{"compound": "aqueous cleavage of the Si-N bond of Si(SiH3)(NH2)2-NHSiH3 (a cluster model of silicon-rich nitride) by F⁻", "system": "3 additional explicit H₂O, etchant at 1 mol L⁻¹, associative reaction path", "method": "B3LYP-D4/C-PCM", "remark": "this method missed its lab check; the vibrations don't confirm a saddle; ωB97M-V's Si-N barriers are far below those from measured etch rates", "Gibbs free energy increase at 25 °C between the two points that define the ωB97M-V barrier [kJ/mol]": 88.9}
{"compound": "H2SO4-mediated Si–N bond cleavage in the SiF3-NHSiH3 cluster model of SiN_x in water", "system": "3 additional explicit water molecules, 1 M preassociated etchant, associative pathway", "method": "B3LYP-D4/C-PCM", "remark": "this method missed its lab check; rough, as its top isn't a saddle; ωB97M-V's Si-N barriers are far below those from measured etch rates", "Gibbs free energy increase at 25 °C between the two points that define the ωB97M-V barrier [kJ/mol]": 39.0}
{"compound": "Si–H cleavage reaction of SiHF2-H with OH⁻ in water", "system": "3 additional explicit H₂O, etchant at 1 mol L⁻¹, associative reaction path", "method": "B3LYP-D4/C-PCM", "remark": "this method missed its lab check; another path, with a much lower barrier, may be taken instead", "Gibbs free energy increase at 25 °C between the two points that define the ωB97M-V barrier [kJ/mol]": 90.8}
{"compound": "the aqueous cleavage of the Si-O bond of Si(C3H7)(OH)2-OSiH3 (a cluster model of a low-k film or a silane's monolayer) by OH⁻", "system": "3 further explicit waters, etchant at 1 mol/L, associative path", "method": "B3LYP-D4/C-PCM", "remark": "this method missed its lab check", "Gibbs free energy increase at 25 °C between the two points that define the ωB97M-V barrier [kJ/mol]": 76.4}
{"compound": "aqueous TaO(OH)2-OTaO(OH)2 + H2O2 reaction (Ta–O cleaved, etchant O–O bond preserved, Ta2O5 cluster model)", "system": "3 additional explicit water molecules, 1 M etchant, pathway in which the metal first binds the incoming group", "method": "B3LYP-D4/C-PCM", "remark": "this method missed its lab check; the metal has fewer neighbors than in many solids, so may react far more easily than its film; the metal may hold too few waters; ωB97M-V's barriers on metals are below measured ones; forms with a further bridge, which can be much lower, were left out", "Gibbs free energy increase at 25 °C between the two points that define the ωB97M-V barrier [kJ/mol]": 61.3}
{"compound": "GeH(SiH3)(OH)–SiH3 + H2O (aqueous Ge–Si cleavage, SiGe cluster model)", "system": "3 additional explicit water molecules, pure water, direct pathway without an adduct", "method": "B3LYP-D4/C-PCM", "remark": "this method missed its lab check; ωB97M-V's barriers for Ge and SiGe are far above those from measured etch rates", "Gibbs free energy increase at 25 °C between the two points that define the ωB97M-V barrier [kJ/mol]": 175.7}
{"compound": "aqueous-phase silicon–nitrogen bond hydrolysis assisted by NH3 in silicon nitride modeled as the Si(NH2)2(OH)-NHSiH3 cluster", "system": "3 additional explicit H₂O, etchant at 1 mol L⁻¹, associative reaction path", "method": "B3LYP-D4/C-PCM", "remark": "this method missed its lab check; ωB97M-V's Si-N barriers are far below those from measured etch rates", "Gibbs free energy increase at 25 °C between the two points that define the ωB97M-V barrier [kJ/mol]": 65.4}
{"compound": "reaction of H3PO4 with In(OH)2(H2O)–NH2 (model compound for InN) that cleaves the In–N linkage in aqueous solution", "system": "3 additional explicit water molecules, 1 M etchant, pathway in which the metal first binds the incoming group", "method": "B3LYP-D4/C-PCM", "remark": "this method missed its lab check; the metal has fewer neighbors than in many solids, so may react far more easily than its film; the metal may hold too few waters; ωB97M-V's barriers on metals are below measured ones", "Gibbs free energy increase at 25 °C between the two points that define the ωB97M-V barrier [kJ/mol]": 63.1}
{"compound": "attack of aqueous HF2⁻ on the SiGe cluster model Ge(GeH3)(SiH3)(OH)-GeH3 with cleavage of the Ge–Ge bond", "system": "microsolvated by 3 additional H2O, c(etchant) = 1 mol/L, direct path without an adduct", "method": "B3LYP-D4/C-PCM", "remark": "this method missed its lab check; ωB97M-V's barriers for Ge and SiGe are far above those from measured etch rates", "Gibbs free energy increase at 25 °C between the two points that define the ωB97M-V barrier [kJ/mol]": 160.6}
{"compound": "aqueous cleavage of the Si-N bond of Si(NH2)-NH at a corner of the cage Si4(NH)6, whose other corners bear H (a cluster model of silicon nitride) by water", "system": "pure water, 3 explicit water molecules added, via the associative pathway", "method": "B3LYP-D4/C-PCM", "remark": "this method missed its lab check; ωB97M-V's Si-N barriers are far below those from measured etch rates", "Gibbs free energy increase at 25 °C between the two points that define the ωB97M-V barrier [kJ/mol]": 67.6}
{"compound": "cleavage of the Ga–O bond by aqueous Cl⁻ in the Ga(OH)2(H2O)-OGa(OH)2(H2O) cluster model of Ga2O3", "system": "3 additional explicit water molecules, 1 M etchant, pathway in which the metal first binds the incoming group", "method": "B3LYP-D4/C-PCM", "remark": "this method missed its lab check; the metal has fewer neighbors than in many solids, so may react far more easily than its film; the metal may hold too few waters; ωB97M-V's barriers on metals are below measured ones; forms with a further bridge, which can be much lower, were left out", "Gibbs free energy increase at 25 °C between the two points that define the ωB97M-V barrier [kJ/mol]": 30.5}
{"compound": "the aqueous cleavage of the Sn-N bond of Sn(OH)3-NHSn(OH)3 (a cluster model of the oxidised surface of a nitride of Sn) by acid hydrolysis with H3O⁺", "system": "3 further explicit waters, etchant at 1 mol/L, hydrolysis", "method": "B3LYP-D4/C-PCM", "remark": "this method missed its lab check; rough, as its top isn't a saddle; the metal has fewer neighbors than in many solids, so may react far more easily than its film; the metal may hold too few waters; ωB97M-V's barriers on metals are below measured ones; forms with a further bridge, which can be much lower, were left out", "Gibbs free energy increase at 25 °C between the two points that define the ωB97M-V barrier [kJ/mol]": 54.8}